Crystal	Symmetry	Case	Theory	Remark	Electron effective mass m* [m₀]
triclinic Sb3AsO4F4	P1	-	r2SCAN+D3(BJ)-ATM	doubtful	0.83
trigonal CdP2O6	P-31m	-	HSE	-	0.38
monoclinic Bi2InTlO8	C2/m	-	HSE	-	0.34
monoclinic SnIn3AlO8	Cm	-	GGA-PBEsol	-	0.25
Li2Mg2AsP	P-4m2	1 + 1 superlattice	MN12-L	-	0.33
tetragonal ordered Mo0.5W0.5S3	P4/n	-	GGA-PBEsol	doubtful: it relaxed to a cell whose proportions differ from the given one's by over 8%	0.38
rhombohedral AgSr2P	R-3m	-	WC	-	0.26
orthorhombic MoTa2O8	Cmm2	-	GGA-PBEsol	-	0.64